According to DFT-PBEsol, WNbAl10 [#149] has an E_f of -0.19 eV per atom.
At the DFT-PBEsol level, TiMnIrNi [#47] (remark: not the ground state; doubtful: it relaxed to a cell whose proportions differ from the given one's by over 8%) shows an E_f of -0.44 eV per atom.
At the PET-OMAD-S (machine-learned potential) level, VRu2Si [#123] shows an E_f of -0.55 eV per atom.
At the r2SCAN+D3(BJ) level, In2AgSn2 [#164] shows an E_f of 0.10 eV per atom.
At the RPA@r2SCAN level, ScZrRuRh [F-43m] shows an E_f of -0.83 eV per atom.
At the hybrid DFT (HSE06) level, LaMoN2 [#123] (remark: doubtful: it includes the strain energy of another functional's geometry) shows an E_f of -0.99 eV per atom.
According to DFT (r2SCAN), HfNbPd [#129] has an E_f of -0.45 eV per atom.
According to hybrid DFT (HSE06), In2Ga2AsSb3 [Pmm2] has an E_f of -0.24 eV per atom.